First-principles data

Q: What does DFT (r2SCAN) give for GeO4Sn (P321) (under an applied pressure of 2 GPa)?
A: The unit-cell edge length a is 5.231 Å, the cell length c is 9.846 Å, the density is 3.635 g/cc, the mean NN distance is 1.809 Å, the shortest O–neighbor distance in the first coordination shell is 1.714 Å and the d_max from O to its first coordination shell is 1.937 Å.

Task: estimate the DFT (PBEsol) result for La5O9Y (R3) (biaxially strained by +3.6% in the (0001) plane).
Answer: electron band mass 1.16 m0

Task: estimate the DFT-LDA result for HfO4Ta (P2_1/c) (remark: doubtful).
Answer: D(E) averaged from about 0.4 eV below to about 0.4 eV above EF 0.448 states/eV per atom

Task: estimate the DFT (PBEsol) result for CdHgTe2 (P-4m2) (under an applied pressure of 2 GPa).
Answer: volume per atom 33.0 A^3/atom

Task: estimate the PW91 result for CdHgSTe (P3m1).
Answer: B0 45 GPa

Task: estimate the GFN1-xTB (tight binding) result for GeSi7Sn4 (Pm) (biaxially strained by -1% in the (001) plane).
Answer: total energy per atom referenced to zero strain 2.293 meV per atom and mean in-plane stress σ∥ (positive = tensile) -1.480 GPa

Task: estimate the PET-OMAD-S (machine-learned potential) result for MgO2Zn (P3m1) (under an applied pressure of 4 GPa).
Answer: volume per atom 11.5 A^3/atom

Q: What does DFT (PBEsol) give for FeSi-type GeRu (biaxially strained by +2% in the (111) plane)?
A: The volume per atom is 14.5 A^3/atom.